Calculated properties

oxidation of the In–P bond in the InP cluster model InCl2(H2O)-PH2 by Br2 in aqueous solution, 3 extra explicit H2O, [etchant] = 1 M, multistep oxidation pathway by ωB97M-V/SMD//B3LYP-D4 (remark: this method missed its lab check; the change with temperature is unreliable; rough, as its top isn't a saddle; the metal has fewer neighbors than in many solids, so may react far more easily than its film; the metal may hold too few waters; ωB97M-V's barriers on metals are below measured ones) => free energy of activation ΔG_act (80 °C, max. rise from reactants or any prior minimum) 29.1 kJ mol⁻¹, common logarithm of the transition-state theory (TST) rate per bond per second in 1 molar etchant at 80 °C 8.6
a single Ge adatom on Ni(100) by RPBE (remark: the same calculation in r2SCAN+rVV10 missed its lab check on barriers) => lowest hopping diffusion barrier 0.665 eV, surface exchange barrier 0.929 eV
amorphous In-Zn oxide (In:Zn = 1:1), O atom (bonded to 4 In; 3.73 Å from the defect) at interstitial H (charge -1; as H on metal; nearest metals In at 1.9 Å, Zn at 2.0 Å, In at 2.2 Å, In at 3.0 Å and In at 3.4 Å) by LAK on r²SCAN geometries (remark: such values missed their lab check; a learned potential made the glass; usually not the lowest form at this charge; includes a lasting rearrangement of the glass) => ¹⁷O quadrupolar coupling constant C_Q 2.61 MHz
shorted ferroelectric capacitor whose IrO2(110) electrodes meet the P4mm PbTiO3(001) film with their O planes, 11 cation planes thick, ending in TiO2, rutile IrO2 strained to fit the film, abrupt single-domain model by r²SCAN+rVV10 (remark: the same calculation in HSE06 missed its lab check; an electrode reconstructed; a band edge is near the Fermi level in r2SCAN+rVV10, so carriers may spill into the film) => electron barrier height for polarization directed away from the interface 1.79 eV, φBn at the interface where P points from the film into the electrode 1.33 eV, hole SBH at the interface on the tail side of the polarization vector 0.21 eV, EF − EV at the interface that the polarisation points towards 0.67 eV
non-crystalline In-Zn oxide of metal composition In:Zn = 1:2, In atom (bonded to 4 O and 1 H; to 4 O without the defect; 1.86 Å from the defect) at an O vacancy holding two H (charge +2; as one H on metal and a hydroxyl; the missing O was bonded to 1 In and 3 Zn; nearest metals Zn at 1.7 Å, In at 1.9 Å, Zn at 2.2 Å, Zn at 2.7 Å and In at 3.3 Å) by HSE06 on r²SCAN geometries (remark: such values missed their lab check, which had only other elements; a learned potential made the glass) => C_Q(¹¹⁵In) -181 MHz
corundum (Al2O3), substitutional F impurity at the O site paired with a substitutional Y impurity at the Al site, most stable geometry for each charge state by hybrid DFT (HSE06) (remark: its two charges lie on unlike sites or axes; not checked against measurements) => (+/-) CTL above the VBM 7.01 eV, linear pressure coefficient of ε(+1/-1) − E_VBM 14 meV/GPa, pressure dependence of the (+1/-1) level depth below EC, d(EC − ET)/dP 37 meV/GPa
(NH2 + H)/AlN(10-10) (one Al-NH2 bond per top Al, one N-H bond per top N), N atom (in C2H8AlN2; bonded to 2 H and N; accepting an H bond from N) of the adsorbed product of the step N-AlEt2* + N2H4 → N-AlEt(NHNH2)* + C2H6 (earlier: AlEt3 monomer binds at N-H and loses Et as C2H6), surface coverage 1.08 nm⁻² by r²SCAN+rVV10 (remark: the product may have lower forms) => interatomic distance between bonded N and H atoms 1.02 Å, bonded N–N distance 1.45 Å, H···A hydrogen-bond length (accepted from N) 2.34 Å, vertical distance above the highest heavy atom of the adsorbate-free surface 2.2 Å
amorphous-phase Ga2O3, Ga atom (bonded to 5 O; 3.99 Å from the defect) at an O vacancy (charge 0; the missing O was bonded to 3 Ga; nearest metals Ga at 1.6 Å, Ga at 1.8 Å, Ga at 2.1 Å, Ga at 3.1 Å and Ga at 3.3 Å) by LAK on r²SCAN geometries (remark: such values missed their lab check; a learned potential made the glass) => ⁷¹Ga NMR quadrupolar coupling parameter C_Q 29.3 MHz
pristine (111) facet of Rh, ordered monolayer of the alcohol C8H18O (R-OH → RO* + ½ H2, R = octyl), 2-molecule cell, 4.6 molecules/nm² by rev-vdW-DF2 (remark: not checked against measurements) => monolayer formation energy per molecule from the uncoated substrate and the vapor (negative values favorable) -0.89 eV, monolayer formation energy per unit area from the uncoated surface and the gas (negative if favourable) -4.1 eV/nm², WF of the uncoated surface 5.46 eV
reaction Rh(Me-amd)(CO)* → Rh(Me-amd)* + CO* on Si-terminated MnP-type RhSi(011) (axes b < a < c) precovered with 15.2 Si per nm², 1.58 nm² cell, Me-amd: N,N'-dimethylacetamidinate by harmonic transition-state theory on optB88-vdW//rev-vdW-DF2 (remark: the same calculation in rev-vdW-DF2 missed its lab check on clean surfaces' barriers; the surface itself rearranges; an adsorbed state may be short-lived; the barrier may be far too high, as the path may not begin at the reactant's lowest pose) => log10 kf(200 °C) in s⁻¹ 4.2, log10 kf(300 °C) in s⁻¹ 5.8, log10 kf(400 °C) in s⁻¹ 6.9
zinc-blende InP [F-43m], Si on In's site next to a vacancy of P, charge +1, spin 1/2, about Cs symmetry, nucleus: Si with 3 P at 2.28 Å, part of the defect and with the most spin by hybrid DFT (HSE06) (remark: the isotropic part lacks core polarization) => ²⁹Si HFC Axx (principal value of smallest magnitude) -446 MHz, intermediate-magnitude principal value of the ²⁹Si hyperfine tensor -446 MHz, ²⁹Si principal hyperfine coupling constant of largest magnitude -606 MHz
monoclinic HfO2, substitutional C impurity at the O site paired with a substitutional Zr impurity at the Hf site, charge -1, spin 1/2, on the O site with 4 Hf at a mean 2.20 Å, about C1 symmetry, nucleus: Zr with 6 O at 2.06 to 2.30 Å and 1 C at 2.18 Å, part of the defect, 2.18 Å from the atom with the most spin by PBEsol on HSE06 geometries (remark: this charge is never the stable one) => quadrupole interaction constant eQV_zz/h for zirconium-91 -24.5 MHz, net spin within the atom's Voronoi cell 0.028 electrons
an O vacancy near the interface of HfO2 on Ga-terminated GaAs(001), 1.1 Å into the amorphous HfO2 from interface 2, the lower cation-terminated (001) face of GaAs against HfO2, at a site bonded to 1 Ga + 2 Hf by HISS (remark: one site in one model; shallow levels aren't counted; includes a wider rearrangement of the stack; the defect moves or rebonds away from this site; a lower structure may be missing) => equilibrium defect charge state across the full band gap of GaAs 2 e
AlH2(iPr-amd) adsorbed on Al-terminated Ni2Al3(10-11), iPr-amd: N,N'-diisopropylacetamidinate by detailed balance with unit sticking on rev-vdW-DF2 (remark: this method missed its lab check on binding energies) => log10 of the desorption rate constant in s⁻¹ at 200 °C -1.4, log10 of the desorption rate constant in s⁻¹ at 300 °C 2.5, log10 of the desorption rate constant in s⁻¹ at 400 °C 5.2
amorphous mixed oxide of indium, gallium and zinc in the atomic proportions 2:1:3, O atom (neighbours Zn at 1.91 Å (which has 4 O), Ga at 1.91 Å (4 O), Zn at 1.96 Å (4 O), In at 2.26 Å (6 O); 2.78 Å from the defect) at an O vacancy (charge 0; the missing O was bonded to 2 In and 1 Zn; nearest metals In at 2.0 Å, Zn at 2.3 Å, In at 2.6 Å, Zn at 2.6 Å and In at 3.0 Å) by LAK with a full core hole on r²SCAN geometries (remark: such values missed their lab check; a learned potential made the glass; it may ionize in a larger cell) => O K-edge XANES onset shift (same atom, with defect minus without) -0.34 eV, shift of the intensity-weighted mean energy of the O K-edge absorption vs. the same atom with the defect absent -0.11 eV
the gas-phase reaction Mo(cyclo[CH2CHCHCHCHCHCH])(CO)2 + Si(OH)(OSiH3)3 → MoH(OSi(OSiH3)3)(cyclo[CH2CHCHCHCHCHCH])(CO)2, second reactant: a molecular model of a lone silanol; surface modeled: silica by ωB97X-D3(BJ) (remark: the path may end in a higher isomer of the product) => 298 K reaction entropy at 1 bar -224.1 J/(mol K), ΔZPE_rxn -0.3 kJ mol⁻¹
heavily Mo-doped α-Ga2O3 (R-3c), [Mo] = 6.5×10²⁰ cm⁻³ (1.56% of Ga sites), neutral dopants in a periodic supercell, undoped r2SCAN lattice parameters, without SOC by DFT (r2SCAN) (remark: not checked against measurements; other states lie between the host-like edges) => calculated ΔEg on doping (host-like band edges) 0.066 eV
ZnGaInO4, oxygen recoil atom, layered Ga/Zn-ordered phase, b < a < c, coordinated to 2 Ga + 2 Zn, 182 atoms, T = 0 K, direction [-0.03 -1 -0.16] at 44° to the closest bond, passing 0.7 Å from the Ga atom 3.9 Å along the path, one run at 17.2 eV recoil by HSE06 on r²SCAN geometries (remark: not checked against measurements) => total formation energy of the relaxed residual defects 6.32 eV
layered hexagonal GaN alloyed with Sr and Hf (4.17% and 4.17% of the cation sublattice, respectively), flat layers imposed, zero pressure, one Ga44Sr2Hf2N48 SQS by DFT (PBEsol) (remark: not checked against measurements) => total energy difference with respect to the wurtzite phase 405.2 meV per formula unit
gaseous BH2(OMe), name: methoxyborane by binary-encounter-Bethe (BEB) theory on G0W0 levels//ωB97X-D3(BJ) (remark: not checked against measurements) => electron ionization (EI) cross-section peak energy 80 eV
SiH3CH3* → SiH2CH3* + H* on O-precovered, Si-terminated tetragonal WSi2(112) (12.9 O/nm²), 1.24 nm² surface supercell by harmonic transition-state theory on r²SCAN+rVV10//rev-vdW-DF2 (remark: the same calculation in rev-vdW-DF2 missed its lab check on clean surfaces' barriers; the surface itself rearranges; may include a further rebuilding of the surface) => log10 kf(200 °C) in s⁻¹ -1.6, log10 kf(300 °C) in s⁻¹ 0.8, log10 kf(400 °C) in s⁻¹ 2.5, log10 of the reverse rate coefficient in s⁻¹ per surface site at 300 °C, for unit coverages of the reacting species -0.8, log10 γ (reaction probability per gas-phase collision with the surface, no blocking by the layer, 300 °C) -9.8
MoF5_ads + H_ads → MoF4_ads + HF_ads on the Si-terminated tetragonal MoSi2(112) surface pre-covered by 7.3 hydrogen atoms per square nanometre, 1.24 nm² surface supercell by RPBE//rev-vdW-DF2 (remark: the surface itself rearranges; the layer rearranges into a higher form than its reference, and a lower one may exist; the path may rise further; only an estimate, as no saddle converged; further bonds break past the saddle) => activation barrier from reactants adsorbed at infinite separation 1.85 eV
perovskite SrTiO3:Ba,Zr (2 Ba_Sr + 2 Zr_Ti per 8 f.u.), a single unstressed quasirandom cell of Cc symmetry, pseudocubic lattice parameters a ≤ b ≤ c by r²SCAN+rVV10 (remark: this method missed its lab check; the cell is polar, so this may be a frozen ferroelectric's response; omits the quantum motion that keeps real SrTiO3 non-polar) => soft TO mode frequency for E ∥ a 185 cm⁻¹, ω_soft (E ∥ b) 185 cm⁻¹, soft-mode wavenumber along c 155 cm⁻¹, Δε_soft/ε_ion along a 0.15, relative weight of the soft mode in the phonon part of the permittivity (E ∥ b) 0.15, c-axis soft-mode contribution normalized to the c-axis ionic dielectric constant 0.10
ordered AlSb0.75As0.25 [P-43m, #215], substitutional Y impurity at the Al site, chemically ordered alloy, elemental reservoirs (Δμi = 0 for all species) by r²SCAN+rVV10 with HSE06 band edges (remark: not checked against measurements) => formation energy for EF in the middle of the band gap -0.37 eV, lowest-formation-energy charge state at midgap 0.00 e